{"compound": "near-interface V_O–F complex for SiO2 on polar-face 4H-SiC", "system": "3.1 Å into a-SiO2 from interface 1, SiO2/4H-SiC(0001) (Si face)", "method": "HISS", "remark": "one site in one model; shallow levels aren't counted", "stable charge state at the VBM of 4H-SiC [e]": 1, "defect charge state with the Fermi level at the conduction band edge of 4H-SiC [e]": -1}
{"compound": "Q³ α-cristobalite SiO2(101) surface (4.9 SiOH nm⁻²)", "system": "band of the O-H stretch of OH bonded to Hf (the highest in wavenumber of 3 such; one mode per cell) at the reacting site before the step Hf-O-H* + Zr(NMe2)4 → Hf-O-Zr(NMe2)3* + HNMe2 (earlier: HfCl4 binds at O-H and loses Cl as HCl, then H2O replaces the grafted group's Cl with OH, releasing HCl (three times)), 1.6 nm² surface cell", "method": "r2SCAN+rVV10", "remark": "not checked against measurements", "IR intensity per cell from the dynamic dipole normal to the surface [km/mol]": 100}
{"compound": "amorphous oxide of In and Zn in the atomic ratio 1:1", "system": "O atom (bonded to 3 In and 1 Zn; 3.31 Å from the defect) at an O vacancy with one H 3.4 Å away (charge -1; as H on metal; the missing O was bonded to 3 In and 1 Zn; the metals nearest to the vacant site are Zn at 1.6 Å, In at 1.9 Å, In at 1.9 Å, In at 2.8 Å and In at 3.4 Å)", "method": "r²SCAN", "remark": "such values missed their lab check; a learned potential made the glass; it may ionize in a larger cell; metals trap two of the electrons, and in HSE06 such forms are almost never as stable as charge +1; the sign means little, as η is near 1", "nuclear quadrupole coupling constant C_Q of ¹⁷O [MHz]": 2.18, "EFG asymmetry parameter η": 0.98}
{"compound": "amorphous InGaZnO4 with 6.9 OH per nm²", "system": "band of the bend of OH bonded to two Zn (mixed with the bend of OH bonded to Ga; the higher in wavenumber of 2 such; one mode per cell) at the reacting site before the step O-H* + O-SiH3* → (O)2SiH2* + H2 (earlier: SiH3(NiPr2) binds at O-H and loses NiPr2 as HNiPr2), 1.2 nm² cell", "method": "rev-vdW-DF2", "remark": "not checked against measurements; one small patch, and a learned potential made the glass", "IR intensity per cell from the dynamic dipole normal to the surface [km/mol]": 1.0}
{"compound": "alpha-Al2O3", "space_group": "R-3c", "system": "Ca on Al's site next to a vacancy of Al, charge -2, atom: O with 1 O at 1.49 Å, 2 Al at 1.87 to 1.93 Å and 1 Ca at 2.16 Å, 1.8 Å from the defect", "method": "HSE06 ΔSCF on r2SCAN geometries", "remark": "such values missed their lab check", "O 1s BE shift vs. pristine crystal [eV]": 1.68}
{"compound": "β-Si3N4(0001) surface terminated with 6.0 NH2 and 6.0 NH per nm²", "system": "band of the antisymmetric N-H stretch of weakly hydrogen-bonded NH2 bonded to Si (3 modes per cell) at the reacting site before the step N-H* + Mo(NtBu)2(NMe2)2 → N-Mo(NtBu)2(NMe2)* + HNMe2, 1.5 nm² surface cell", "method": "r2SCAN+rVV10", "remark": "such values missed their lab check in r2SCAN+rVV10; rough for a hydrogen-bonded group", "anharmonic frequency (Morse estimate) [cm⁻¹]": 3441}
{"compound": "baddeleyite-type HfO2", "system": "N-on-O substitution next to a N-on-O substitution (N_{O}–N_{O}), first O site 3-coordinate by Hf, mean 2.08 Å, second O site 3-coordinate by Hf, mean 2.08 Å, spin-only moments 1 μB (charge +3) and 2 μB (charge +2), charge +3 in a higher-lying local minimum", "method": "HSE06", "remark": "it has rearranged away from the named sites; the spin is unsure; such values missed their lab check", "relaxation energy in charge state +3, from the equilibrium geometry of charge state +2 [eV]": 1.31, "mean number of phonons emitted (Huang–Rhys factor) on relaxing in charge state +3 from the charge +2 geometry": 33, "ħω_eff, charge state q = +3, along the +3/+2 configuration coordinate [meV]": 34, "relaxation energy in charge state +2, from the equilibrium geometry of charge state +3 [eV]": 1.37, "mean number of phonons emitted (Huang–Rhys factor) on relaxing in charge state +2 from the charge +3 geometry": 35, "ħω_eff, charge state q = +2, along the +3/+2 configuration coordinate [meV]": 35}
{"compound": "Zr adatom on freestanding h-BN (monolayer) with a four-atom pore, made by removing one N and its three neighbours, with each of the 6 rim atoms capped by a single H", "method": "r2SCAN+rVV10", "remark": "this method missed its lab check", "binding strength at the deepest site, measured from the isolated atom (positive if bound) [eV]": 1.08, "saddle-point energy for passing through, measured from the free-atom limit [eV]": -0.02, "lowest-energy-site energy with respect to bulk zirconium [eV]": 4.88, "energy relative to bulk Zr at the transition state for passing through [eV]": 5.94, "relative energy of the deepest site (zero: adatom on pristine sheet) [eV]": -0.07, "energy at the through-sheet saddle point with respect to an adatom on the defect-free sheet [eV]": 0.99}
{"compound": "rock-salt ZnO co-doped with 25 at.% Na and 25 at.% In (cation basis)", "system": "σ = 0, single SQS configuration, Zn24Na12In12O48", "method": "HSE06 on r2SCAN+rVV10 geometries", "remark": "this method missed its lab check", "theoretical energy band gap (counting any defect levels) [eV]": 2.78}
{"compound": "Si2CN4", "space_group": "Aea2", "system": "interstitial Cu", "method": "r²SCAN", "remark": "the spin is unsure; a lower state may be missing", "number of singly occupied orbitals in the +2 charge state": 1, "number of singly occupied orbitals in the +1 charge state": 0.0, "number of singly occupied orbitals in the -1 charge state": 0.0, "number of singly occupied orbitals in the -2 charge state": 1, "number of singly occupied orbitals in the -3 charge state": 0.0, "on-site magnetic moment of Cu in the +2 charge state, integrated over the PAW sphere [μ_B]": 0.51}
{"compound": "m-ZrO2", "system": "Al-on-Zr substitution (Al_{Zr}), BTE-RTA, T = 300 K, q = -1, n_def = 1e20 cm⁻³, carrier-phonon scattering not included", "method": "HSE06 (partly with r2SCAN force constants) + T-matrix and Boltzmann transport", "remark": "the same calculation in r2SCAN missed its lab check on dopants that give free carriers; the defect's scattering is probably a little low; the host's anharmonic force constants fit less well than usual", "cutoff phonon mean free path for 50% accumulation of κ_lat [nm]": 25}
{"compound": "gaseous Si(O)Me", "system": "name: methyloxosilicon", "method": "G0W0@ωB97X-D3(BJ)//ωB97X-D3(BJ)", "remark": "not checked against measurements", "vertical ionization energy from occupied level 7 (counted from the HOMO, degenerate levels as one) [eV]": 15.3, "vertical ionization energy from occupied level 8 (counted from the HOMO, degenerate levels as one) [eV]": 15.5, "vertical ionization energy from occupied level 9 (counted from the HOMO, degenerate levels as one) [eV]": 15.8, "vertical ionization energy from occupied level 10 (counted from the HOMO, degenerate levels as one) [eV]": 23.6, "vertical ionization energy from occupied level 11 (counted from the HOMO, degenerate levels as one) [eV]": 28.4}
{"compound": "NiCl2 + N2O → NiOCl2 + N2 (O transfer, gas phase)", "method": "PBE0-D3(BJ)//ωB97X-D3(BJ)", "remark": "the same calculation in ωB97M-V missed its lab check on activation energies; a far lower saddle may exist", "activation enthalpy at 298 K (from separated reactants, quintet path) [kJ/mol]": 262.2}
{"compound": "CrF3(01-12), fivefold site", "system": "reaction Cr* + 3 F* + SiCl4(g) → Cr vacancy + CrF2Cl(g) + SiFCl3(g) at a top Cr atom (originally bonded to 5 F), 1.27 nm² supercell", "method": "RPBE//r2SCAN+rVV10", "remark": "r2SCAN+rVV10 missed its lab check on which materials etch; includes a rearrangement of the surface", "overall reaction energy per atom removed [eV]": 2.51}
{"compound": "the reactant complex of the gas-phase protolysis Co(tmeda)Cl2 + HN(CH3)2 → Co(N(CH3)2)(tmeda)Cl + HCl", "system": "quartet; tmeda: tetramethylethylenediamine", "method": "ωB97M-V//ωB97X-D3(BJ)", "remark": "not checked against measurements", "enthalpy minus the summed enthalpies of the isolated reactants, all at 298 K [kJ/mol]": -67.2}
{"compound": "OH-terminated AlN(0001) with H2O replacing OH on one in four of the top Al atoms", "system": "O atom (bonded to Mo; accepting 2 H bonds from O; one of 2 alike) of intact adsorbed MoO2Cl2, adsorption density 1.00 nm⁻²", "method": "PBEsol ΔSCF on r2SCAN+rVV10 geometries", "remark": "its lab check passed, but had no case like this; the slab has an unscreened polarization field; the surface is metastable, as it has a lower form; the slab's own field lowers the top's lines by roughly 0.55 eV against the substrate's; less sure, as electrons probably drifted into a level that the hole pulls down", "O 1s BE (vs. E_vac of the adsorbate-free surface, one-point calibration to experiment) [eV]": 536.36}
{"compound": "an extra Nb atom in amorphous Ru80P20", "system": "relaxed from the largest voids, mean over sites", "method": "r²SCAN", "remark": "a learned potential made the glass", "net Bader charge on Nb at the saddle point of the lowest-barrier jump [e]": 1.34, "atomic volume of Nb from Bader analysis, saddle point of the easiest hop [Å³]": 12.6, "magnetic moment on Nb at the transition state for the lowest-energy-barrier hop [μ_B]": 0, "nearest-neighbor distance of Nb at the saddle point of the lowest-barrier hop [Å]": 2.51}
{"compound": "elementary step *H2O2 → 2 *OH on Mo(110) in the presence of 1.7 preadsorbed C6H6 species per nm²", "system": "supercell area of 1.75 nm²", "method": "harmonic transition-state theory on r2SCAN+rVV10//rev-vdW-DF2", "remark": "the same calculation in rev-vdW-DF2 missed its lab check on clean surfaces' barriers; no saddle, as the path falls straight to the products; may be too fast, as any rise to the separated fragments isn't counted; a reactant or product has no intact minimum", "300 °C reverse rate constant per site at unit coverages, log10(k/s⁻¹)": -33.3}
{"compound": "amorphous oxide of In and Zn in the atomic ratio 2:1", "system": "In atom (with a share of the trapped electrons; neighbours O at 2.10, 2.12 and 2.21 Å; nearest metal In at 2.85 Å; 2.49 Å from the defect) at interstitial H (charge -1; as a hydroxyl; nearest metals Zn at 2.4 Å, In at 2.5 Å, Zn at 2.6 Å, In at 2.8 Å and In at 3.1 Å)", "method": "HSE06 on r2SCAN geometries", "remark": "such values missed their lab check, which had only other elements; a learned potential made the glass; metals trap two of the electrons, and in HSE06 such forms are almost never as stable as charge +1; includes a lasting rearrangement of the glass", "¹¹⁵In nuclear quadrupole coupling constant (C_Q) [MHz]": -322, "EFG asymmetry parameter η": 0.15}
{"compound": "gaseous Co(vtms)(CO)2(NO)", "system": "name: dicarbonyl(nitrosyl)(vinyltrimethylsilane)cobalt", "method": "binary-encounter-Bethe (BEB) theory on G0W0 levels//ωB97X-D3(BJ)", "remark": "not checked against measurements; spin-contaminated", "σ_ion (total, electron impact, 8 eV) [Å²]": 0.0142, "σ_ion (total, electron impact, 10 eV) [Å²]": 0.492, "σ_ion (total, electron impact, 12 eV) [Å²]": 1.49, "σ_ion (total, electron impact, 15 eV) [Å²]": 3.81, "σ_ion (total, electron impact, 20 eV) [Å²]": 9.99, "σ_ion (total, electron impact, 30 eV) [Å²]": 19.7}
{"compound": "clean Si(001)-2×1", "system": "gain peak (mostly the Ge-H stretch of GeH bonded to three Si) in the infrared difference spectrum (after less before, reacting groups only, field normal to the surface, 20 cm-1 line width) of the step AsH3(g) → AsH2* + H* (at the two atoms of one dimer (bare Si and bare Ge)), 2.4 nm² cell", "method": "r2SCAN+rVV10", "remark": "not checked against measurements; the product may have lower forms", "per-cell gain in infrared absorption intensity, given as that of one equally tall line [km/mol]": 18}
{"compound": "bond scission in SiHF3* yielding SiHF2* + F* on Si-terminated HfSi(210) (axes chosen so that b < c < a)", "method": "harmonic transition-state theory on rev-vdW-DF2", "remark": "this method missed its lab check on barriers", "log10 of the forward rate constant in s⁻¹ at 200 °C": 10.3, "log10 of the forward rate constant in s⁻¹ at 300 °C": 10.7, "log10 of the forward rate constant in s⁻¹ at 400 °C": 11.0, "300 °C reverse rate constant per site at unit coverages, log10(k/s⁻¹)": 8.7, "log10 of the fraction of gas-phase collisions with the surface that lead to reaction at 300 °C": 0.0}
{"compound": "zircon (ZrSiO4)", "system": "H interstitial defect next to an O vacancy (H_{i}–V_{O}), charge -2, spin 1/2, about C1 symmetry, nucleus: Si with 4 O at 1.59 to 1.64 Å, 3.23 Å from the atom with the most spin", "method": "HSE06", "remark": "the isotropic part lacks core polarization", "²⁹Si Fermi contact term [MHz]": -10.6, "anisotropic HF interaction constant b for ²⁹Si (defined by A∥ = a + 2b) [MHz]": -0.85}
{"compound": "single gas-phase pair of neutral Hf and Hg atoms", "system": "lowest electronic state found, positive when Hg carries the partial positive charge", "method": "scalar-relativistic r2SCAN", "dipole moment μ at an interatomic distance of 2.8 Å [D]": -0.23}
{"compound": "amorphous In2O3", "system": "In atom (bonded to 6 O at 2.05 to 2.43 Å), defect-free, quenched sample 7", "method": "HSE06 on r2SCAN geometries", "remark": "such values missed their lab check, which had only other elements; a learned potential made the glass", "¹¹⁵In nuclear quadrupole coupling constant (C_Q) [MHz]": -335}
{"compound": "amorphous In-Ga-Zn oxide (In:Ga:Zn = 10:1:1)", "system": "In atom (bonded to 6 O at 2.07 to 2.29 Å), defect-free, quenched sample 6", "method": "HSE06 on r2SCAN geometries", "remark": "such values missed their lab check, which had only other elements; a learned potential made the glass", "¹¹⁵In nuclear quadrupole coupling constant (C_Q) [MHz]": -168}
{"compound": "Ru", "space_group": "P63/mmc, hexagonal", "system": "random distribution of In on the Ru sublattice, c = 12.0/100 per lattice site", "method": "PBEsol", "typical nearest-neighbor distance d(In–In) [Å]": 2.81, "typical shortest In–Ru distance for each In atom [Å]": 2.68, "typical nearest-neighbor distance d(Ru–Ru) [Å]": 2.59}
{"compound": "CH3 adsorbed on Rh(211) precovered with 1.7 (EtCp) per nm²", "system": "1.78 nm² cell", "method": "rev-vdW-DF2", "remark": "this method missed its lab check on clean surfaces; the clean surface's cell may differ in width", "shift in adsorption energy vs. the clean surface (positive if weaker) [eV]": 0.03}
{"compound": "intermediate in the aqueous cleavage of the B-O bond of BF2-OSi(OH)3 (a cluster model of borosilicate glass) by F⁻ with NH4⁺", "system": "3 further explicit waters, etchant at 1 mol/L, its parts already together, associative path; at this point: adduct", "method": "B3LYP-D4/C-PCM", "B–O_LG distance (LG: leaving group) [Å]": 1.447}
{"compound": "interstitial H in amorphous Sn-Zn oxide (Sn:Zn = 1:2)", "system": "charge -1, with H bonded to Zn at 1.63 Å, Zn at 1.86 Å, Zn at 1.92 Å, and 2.50 Å from the nearest O", "method": "r²SCAN", "remark": "a learned potential made the glass; this method's wavenumbers just missed their lab check", "frequency of the highest harmonic H mode [cm⁻¹]": 1598, "Bader atomic charge of H [e]": -0.44}
{"compound": "zinc-blende GaP", "space_group": "F-43m", "system": "Cd on Ga's site next to a vacancy of P, charge +1, spin 1/2, about Cs symmetry, nucleus: Ga with 3 P at 2.31 to 2.32 Å, 4.3 Å from the atom with the most spin", "method": "PBEsol on HSE06 geometries", "remark": "this charge is never the stable one; the isotropic part lacks core polarization", "⁶⁹Ga isotropic hyperfine coupling [MHz]": 23.1, "anisotropic part (A∥ − a_iso)/2 of the ⁶⁹Ga hyperfine interaction [MHz]": 24.0}
{"compound": "amorphous In-Zn oxide (In:Zn = 1:2)", "system": "O atom (bonded to 2 In and 2 Zn; to 2 In and 3 Zn without the defect; 3.40 Å from the defect) at interstitial H (charge +1; as a hydroxyl; nearest metals Zn at 2.3 Å, Zn at 2.5 Å, Zn at 2.5 Å, In at 2.6 Å and Zn at 2.7 Å)", "method": "LAK on r2SCAN geometries", "remark": "such values missed their lab check; a learned potential made the glass; the sign means little, as η is near 1", "nuclear quadrupole coupling constant C_Q of ¹⁷O [MHz]": -2.48}